Simulation summary

r²SCAN run on scandium trialuminide in Pm-3m, no. 221, L1_2, strain applied along the (100) plane normal, no lateral relaxation finished: volume change (at 1.2% tensile strain) = 1.2 %, volume change (at 3% tensile strain) = 3.0 %, volume change (at 6% tensile strain) = 6.0 %, volume change (at 9% tensile strain) = 9.0 %, volume change (at 12% tensile strain) = 12.0 %
r²SCAN run on beryllium telluride in F-43m, no. 216, [100] tensile deformation with full transverse and shear relaxation (remark: past the first instability in r2SCAN) finished: volume change (at 30% tensile strain) = 20.8 %, volume change (at 32.5% tensile strain) = 23.2 %, volume change (at 35% tensile strain) = 25.6 %, volume change (at 37.5% tensile strain) = 28.2 %, volume change (at 40% tensile strain) = 30.8 %, volume change (at 42.5% tensile strain) = 33.5 %
r²SCAN run on HfB2 in P6/mmm, AlB2-type structure, in shear on (0001) along [2-1-10], other stresses relaxed finished: volume change (at 21% shear strain) = 4.9 %, volume change (at 24.5% shear strain) = 6.3 %, volume change (at 28% shear strain) = 7.9 %, volume change (at 31.5% shear strain) = 9.4 %, volume change (at 35% shear strain) = 11.0 %
r²SCAN run on tantalum trialuminide in I4/mmm, no. 139, D0₂₂, [100] uniaxial compression, all other stress components zero finished: volume change (at 11% compressive strain) = -3.7 %, volume change (at 11.6% compressive strain) = -3.6 %, volume change (at 12% compressive strain) = -3.5 %, volume change (at 12.5% compressive strain) = -3.4 %, volume change (at 13% compressive strain) = -3.2 %, volume change (at 14% compressive strain) = -2.2 %
r²SCAN run on ZnO in P63mc, wurtzite structure, under a constant hydrostatic pressure of 4 GPa, in tension along [2-1-10], other stresses relaxed, stress and strain counted from the hydrostatic state finished: volume change (at 1% tensile strain) = 0.2 %, volume change (at 2.5% tensile strain) = 0.4 %, volume change (at 5% tensile strain) = 0.6 %, volume change (at 7.5% tensile strain) = 0.6 %, volume change (at 10% tensile strain) = 0.3 %, volume change (at 12.5% tensile strain) = -0.4 %
r²SCAN+rVV10 run on stannic sulfide in P-3m1, no. 164, 1T, (0001)[2-1-10] shear, other stresses relaxed (remark: the indices depend on the axes' setting, which may be turned 180° about c from the usual one) finished: volume change (at 8.8% shear strain) = 1.3 %, volume change (at 10.5% shear strain) = 1.7 %
r²SCAN run on MgF2 in P42/mnm, rutile-type structure, in tension along [001], other stresses relaxed finished: volume change (at 1% tensile strain) = 0.4 %, volume change (at 2.5% tensile strain) = 1.1 %, volume change (at 5% tensile strain) = 2.2 %, volume change (at 7.5% tensile strain) = 3.3 %, volume change (at 10% tensile strain) = 4.5 %, volume change (at 12.5% tensile strain) = 5.7 %
r²SCAN run on cadmium(II) telluride in F-43m, no. 216, sheared along [-1-12] on (111), cell otherwise free to relax (remark: past the first instability in r2SCAN) finished: volume change (at 28% shear strain) = -2.0 %, volume change (at 31.5% shear strain) = -2.5 %, volume change (at 35% shear strain) = -2.8 %, volume change (at 38.5% shear strain) = -3.0 %, volume change (at 40.2% shear strain) = -2.9 %, volume change (at 42% shear strain) = -2.4 %
r²SCAN run on Ru in P63/mmc, ordered alloy with Ir on 1 of 16 Ru sites, neutral Ru15Ir cell of symmetry P-6m2, in tension along [0001], other stresses relaxed finished: volume change (at 1% tensile strain) = 0.5 %, volume change (at 2.5% tensile strain) = 1.4 %, volume change (at 5% tensile strain) = 3.0 %, volume change (at 7.5% tensile strain) = 4.7 %, volume change (at 8.8% tensile strain) = 5.5 %, volume change (at 10% tensile strain) = 6.3 %
r²SCAN run on germanium in Fd-3m, no. 227, ordered alloy with C substituting for 1 of 16 Ge atoms, F-43m Ge15C cell, zero net charge, (111)[11-2] shear deformation with all other strains free to relax finished: volume change (at 21% shear strain) = -0.9 %, volume change (at 24.5% shear strain) = -1.4 %, volume change (at 28% shear strain) = -2.0 %, volume change (at 31.5% shear strain) = -2.6 %, volume change (at 35% shear strain) = -3.3 %
r²SCAN run on GaSb in F-43m, under a constant hydrostatic pressure of 8 GPa, in shear on (111) along [11-2], other stresses relaxed, stress and strain counted from the hydrostatic state finished: volume change (at 21% shear strain) = -1.3 %, volume change (at 24.5% shear strain) = -1.8 %, volume change (at 28% shear strain) = -2.5 %
r²SCAN run on zirconium trialuminide in I4/mmm, no. 139, D0₂₃, [110] uniaxial tensile stress, other stress components relaxed to zero finished: volume change (at 15% tensile strain) = 9.5 %, volume change (at 17.5% tensile strain) = 10.7 %, volume change (at 20% tensile strain) = 11.6 %
r²SCAN run on diindium trioxide in Ia-3, no. 206, bixbyite, tensile strain along [110] with the remaining stresses zero finished: volume change (at 1% tensile strain) = 0.3 %, volume change (at 2.5% tensile strain) = 0.8 %, volume change (at 5% tensile strain) = 1.7 %, volume change (at 7.5% tensile strain) = 2.5 %, volume change (at 10% tensile strain) = 3.3 %, volume change (at 12.5% tensile strain) = 4.2 %
r²SCAN run on InP in F-43m, ordered alloy with Sb on 1 of 8 P sites, neutral In8P7Sb cell of symmetry F-43m, in tension along [111], other stresses relaxed finished: volume change (at 15% tensile strain) = 10.4 %, volume change (at 17.5% tensile strain) = 13.0 %, volume change (at 20% tensile strain) = 16.5 %
r²SCAN run on PtAl2 in Fm-3m, fluorite-type structure, in compression along [110], other stresses relaxed (remark: past the first instability in r2SCAN) finished: volume change (at 6% compressive strain) = -1.1 %, volume change (at 7% compressive strain) = -1.3 %, volume change (at 7.5% compressive strain) = -1.3 %, volume change (at 8% compressive strain) = -1.4 %
r²SCAN run on wolfram in Im-3m, no. 229, ordered alloy with Ti substituting for 1 of 16 W atoms, W15Ti cell in Pm-3m, no net charge, uniaxial-stress tension in [100], other stress components zero finished: volume change (at 1% tensile strain) = 0.5 %, volume change (at 2.5% tensile strain) = 1.2 %, volume change (at 5% tensile strain) = 2.3 %, volume change (at 7.5% tensile strain) = 3.3 %, volume change (at 10% tensile strain) = 4.1 %, volume change (at 12.5% tensile strain) = 4.9 %